First-principles data

We ran r²SCAN on La<sub>2</sub>Pt<sub>4</sub>Si<sub>3</sub>Sb (#115) and found that its plasma energy ħω_p is 4.40 eV, its rms Fermi velocity ⟨v_F²⟩^(1/2) is 5.25 ×10⁵ m/s, its product of electrical resistivity ρ and carrier mean free path λ is 14.3 ×10⁻¹⁶ Ω m², its smallest principal plasma frequency is 3.06 eV, its maximum plasma frequency is 4.93 eV and its product of bulk resistivity and mean free path (ρ<sub>0λ</sub>) along the optimal axis is 12.0 ×10⁻¹⁶ Ω m². We ran r²SCAN on monoclinic NiCo2Se4 (C2/m) and found that its plasma energy ħω_p is 1.51 eV, its rms Fermi velocity ⟨v_F²⟩^(1/2) is 2.07 ×10⁵ m/s, its product of electrical resistivity ρ and carrier mean free path λ is 49.8 ×10⁻¹⁶ Ω m², its smallest principal plasma frequency is 1.18 eV, its maximum plasma frequency is 1.87 eV and its product of bulk resistivity and mean free path (ρ<sub>0λ</sub>) along the optimal axis is 38.0 ×10⁻¹⁶ Ω m². We ran r²SCAN on Bi<sub>5</sub>Ga<sub>2</sub>O<sub>12</sub> (#12) and found that its plasma energy ħω_p is 0.93 eV, its rms Fermi velocity ⟨v_F²⟩^(1/2) is 1.13 ×10⁵ m/s, its product of electrical resistivity ρ and carrier mean free path λ is 72.8 ×10⁻¹⁶ Ω m², its smallest principal plasma frequency is 0.57 eV, its maximum plasma frequency is 1.32 eV and its product of bulk resistivity and mean free path (ρ<sub>0λ</sub>) along the optimal axis is 40.8 ×10⁻¹⁶ Ω m². When Sc4ZrNi (P4/mmm) is calculated with r²SCAN, the plasma energy ħω_p is 3.34 eV, the rms Fermi velocity ⟨v_F²⟩^(1/2) is 2.87 ×10⁵ m/s, the product of electrical resistivity ρ and carrier mean free path λ is 13.3 ×10⁻¹⁶ Ω m², the smallest principal plasma frequency is 2.97 eV, the maximum plasma frequency is 3.52 eV and the product of bulk resistivity and mean free path (ρ<sub>0λ</sub>) along the optimal axis is 12.3 ×10⁻¹⁶ Ω m².